formula & space group & system & expt. & functional & remark & result \\
\hline
Ca$_4$AsBiO & I4mm & - & - & HLE16 & - & hole conductivity effective mass (directional harmonic mean) 0.365 m_0 \\
cubic copper(I) nitride & - & - & Cu3N (Pm-3m): smallest direct gap = 2.15 eV (film, deposited in pure N2 at 5.0 Pa, Tauc plot) & CAM-B3LYP & - & calculated minimum direct band gap 4.482 eV \\
MgAg2GeO4 & I-4 & - & - & M06-SX & - & calculated minimum direct band gap 2.527 eV \\
Ga$_2$Al$_2$Te$_3$S$_3$ & Cm & - & - & MACE-MPA-0+D3(BJ) (machine-learned potential) & - & formation energy per atom -0.61 eV/atom \\
Cr2CuRuNi2Ga2 & C222 & - & - & LDA & not the ground state & magnetic moment 0.46 μ_B/atom \\
Ti$_2$Cr & Cmcm & -1.2% uniaxial strain along [010] & - & r²SCAN & - & electronic DOS in a window of about ±0.2 eV centered on the Fermi energy 1.271 states/eV per atom; energy difference ΔE with respect to the unstrained lattice 0.763 meV per atom; tension-positive uniaxial stress -1.573 GPa \\
MgCd$_3$Hg$_2$Te$_6$ & P3m1 & +1.2% uniaxial strain along [1-100] & - & AM05 & doubtful: the gap is so narrow that the bands may be crossed or inverted & calculated minimum direct band gap 0.070 eV \\
AuAg$_2$Zn & C2/m & - & - & r²SCAN & - & volume 16.5 A^3/atom \\
magnesium metasilicate post-perovskite & Cmcm & -1% uniaxial strain along [010] & - & PET-OMat-S (machine-learned potential) & - & energy difference ΔE with respect to the unstrained lattice 0.957 meV per atom; tension-positive uniaxial stress -3.689 GPa \\
Pd2NiGa & P4/mmm & - & - & HSE06 & - & calculated band gap E$_g$ 0.00 eV \\
TaVAl & Imma & - & - & PBEsol & without LO-TO splitting & maximum zone-center phonon frequency (no LO-TO splitting) 530 cm^-1 \\
W$_2$SO$_5$ & P4mm & +0.5% biaxial strain in the (110) plane & - & PBEsol & doubtful: it relaxed to a cell whose proportions differ from the given one's by over 8%; without LO-TO splitting & maximum zone-center phonon frequency (no LO-TO splitting) 1034 cm^-1 \\
Ti2IrCu5 & C222 & - & - & PET-OMat-S (machine-learned potential) & - & Voigt–Reuss–Hill shear modulus 54.60 GPa; E$_{VRH}$ 146.8 GPa; Poisson's ratio (Voigt–Reuss–Hill average) 0.344; aggregate compressional wave velocity V$_P$ 4.928 km/s; v$_t$ (polycrystal) 2.401 km/s; Debye temperature from elastic constants 339.2 K \\
KSnFI2 & P21/m & - & - & r2SCAN+D3(BJ) & - & minimum first-shell distance around I 3.141 angstrom; longest I bond length in the first coordination shell 3.185 angstrom \\
Ga3In2As4Sb & Cm & - & - & r2SCAN+D3(BJ) & doubtful: it includes the strain energy of another functional's geometry & formation energy per atom -0.35 eV/atom \\
HfTiNiSi$_3$ & Amm2 & - & - & SCAN & - & electronic DOS in a window of about ±0.2 eV centered on the Fermi energy 0.663 states/eV per atom \\